r2SCAN predicts that Cs2MgPb (P4/nmm) has an atomic volume of 54.0 Å³ per atom. PBE predicts that SrCaS2 (R-3m) has a calculated density of 3.12 g/cm³ and an E_coh of 4.57 eV per atom. HSE06 predicts that Cs2PtTe2 (Cmcm) has a calculated electronic band gap of 0.94 eV. r²SCAN+rVV10 predicts that Na2PdF4 (I4/mmm) has an atomic volume of 13.1 Å³ per atom. PBE gives CsSrSb (P4/nmm) an atomic volume of 49.0 Å³ per atom. r2SCAN predicts that Mn6FeIr3 (Cmmm) has an atomic volume of 13.5 Å³ per atom. r2SCAN predicts that BaHf2O5 (I4/mcm) has a net spin moment of 0.00 μB/atom. r²SCAN+rVV10 gives (CNCl)4(CCl4) (P-4) a net spin moment of 0.00 μB/atom.